Calculated properties

Zn4Pd2Ba3 (No. 12) by HSE06 → density of states within about 0.4 eV of the Fermi level 0.545 states/eV per atom
Ga3B2NP4 (No. 160), (11-20) face, t_film = 5.2 Å by HISS+SOC → calculated band gap 0.85 eV
CdIn2O4 (I41/amd), Te substituting for Cd, 1 in 4 by PBEsol → substitution energy 2.62 eV
Zr3Hf4C7 (No. 166), neutral vacant zirconium site (site 2 of 2), 42 atoms per supercell by TM → density of states within about 0.4 eV of the Fermi level 0.277 states/eV per atom
TaTe2 (No. 187), atomically thin sheet, 1L by rVV10 → cleavage energy 0.49 J/m2
Zn2BaAsSb (No. 129), (100) face, t_film = 9.7 Å by optB88-vdW → work function 3.63 eV
Ga5YLa4 (No. 123), (110) face, t_film = 7.8 Å by r2SCAN → mean distance to the nearest neighbour 3.165 Å, distance between the film's outermost nuclei 5.598 Å, shortest distance between two atoms 3.001 Å
SnSrS2 (No. 31), (100) face, t_film = 10.4 Å by HSE06 → calculated smallest direct gap 1.211 eV
PtNaCsAs2 (No. 63), (100) face, t_film = 6.8 Å by r2SCAN+D3(BJ) → electron affinity 0.75 eV
Ga2MnV3C2 (No. 156), chromium-for-manganese substitution, 1 in every 4 substituted by r2SCAN → substitution energy 0.18 eV
Au4PdSr (No. 187) by HSE06 (remark: doubtful) → density of states within about 0.4 eV of the Fermi level 0.210 states/eV per atom
Pd5Rh (No. 65), (010) face, t_film = 11.6 Å by HISS (remark: doubtful: it includes the strain energy of another functional's geometry) → surface energy 1.38 J/m2